HSE06 predicts that an oxygen interstitial (O_i) in β-Ga2O3 (lowest formation energy configuration for each q) (remark: it may have changed its form; not checked against measurements) has a (0/-2) charge transition level above the VBM at -2% biaxial strain in the (001) plane of 3.228 eV and a (0/-2) charge transition level above the VBM at +2% biaxial strain in the (001) plane of 3.149 eV.
HSE06 gives iron incorporated on the titanium sublattice (FeTi) in anatase (TiO2) (lowest formation energy configuration for each q) (remark: the supercell may bias an open shell's anisotropy; it may have changed its form; not checked against measurements) a (0/-1) charge transition level above the VBM at -2% biaxial strain in the (001) plane of 1.286 eV.
HSE06 gives the complex formed by aluminum incorporated on the hafnium sublattice and fluorine incorporated on the oxygen sublattice (AlHf–FO) in ordered Hf0.5Zr0.5O2 (space group #7) (ordered alloy, ground-state structure in each charge state) (remark: the supercell may bias an open shell's anisotropy; a charge isn't stable at this strain; not checked against measurements) a (0/-1) charge transition level above the VBM at -2% biaxial strain in the (001) plane of 5.509 eV.
HSE06 predicts that the complex formed by nitrogen incorporated on the oxygen sublattice and an indium vacancy defect (NO–VIn) in ZnGaInO4 (space group #10) (cation-ordered structure, lowest-energy configuration for each charge state) (remark: the supercell may bias an open shell's anisotropy; its two charges lie on unlike sites or axes; it may have changed its form; a charge isn't stable at this strain; not checked against measurements) has a (+1/0) charge transition level above the VBM at -2% biaxial strain in the (001) plane of 2.415 eV.
HSE06 predicts that lead incorporated on the zirconium sublattice (PbZr) in m-ZrO2 (lowest formation energy configuration for each q) (remark: it may have changed its form; not checked against measurements) has a (0/-2) charge transition level above the VBM at -2% biaxial strain in the (001) plane of 3.413 eV.
HSE06 gives the complex formed by fluorine incorporated on the carbon sublattice and phosphorus incorporated on the silicon sublattice (FC–PSi) in 4H-SiC (lowest formation energy configuration for each q) (remark: it may have changed its form; not checked against measurements) a (+2/+1) charge transition level above the VBM at -2% biaxial strain in the (001) plane of 1.954 eV.
HSE06 gives C on Al's site next to C on Al's site in alpha-Al2O3 (space group R-3c) (in its lowest form at each charge) (remark: the supercell may bias an open shell's anisotropy; a charge isn't stable at this strain; not checked against measurements) a (+4/+3) charge transition level above the VBM at -2% biaxial strain in the (001) plane of -0.095 eV.
HSE06 gives Ru on Zn's site in wurtzite ZnO (space group P63mc) (in its lowest form at each charge) (remark: it may have changed its form; not checked against measurements) a (+1/0) charge transition level above the VBM at -2% biaxial strain in the (001) plane of 2.128 eV.
HSE06 predicts that silver incorporated on the gallium sublattice (AgGa) in wurtzite GaN (space group #186) (lowest formation energy configuration for each q) (remark: a doubtful electronic state; it may have changed its form; not checked against measurements) has a (0/-1) charge transition level above the VBM at -2% biaxial strain in the (001) plane of 1.328 eV and a thermodynamic transition level (0/-1) relative to the valence band maximum, uniaxial stress along [100] giving -1% strain, energetically preferred orientation of 1.269 eV.
HSE06 predicts that the complex formed by oxygen incorporated on the nitrogen sublattice and interstitial oxygen (O_N–O_i) in β-Si3N4 (lowest formation energy configuration for each q) (remark: its two charges lie on unlike sites or axes; a charge isn't stable at this strain; not checked against measurements) has a (-1/-3) charge transition level above the VBM at -2% biaxial strain in the (001) plane of 5.638 eV.
HSE06 predicts that the complex formed by boron incorporated on the aluminum sublattice and carbon incorporated on the nitrogen sublattice (BAl–CN) in wurtzite AlN (space group #186) (lowest formation energy configuration for each q) (remark: it may have changed its form; not checked against measurements) has a (0/-1) charge transition level above the VBM at -2% biaxial strain in the (001) plane of 2.211 eV.
HSE06 gives Ti on Hf's site next to interstitial H in monoclinic HfO2 (space group P21/c) (in its lowest form at each charge) (remark: the pair may not be bound; the supercell may bias an open shell's anisotropy; it may have changed its form; not checked against measurements) a (0/-2) charge transition level above the VBM at -2% biaxial strain in the (001) plane of 4.464 eV.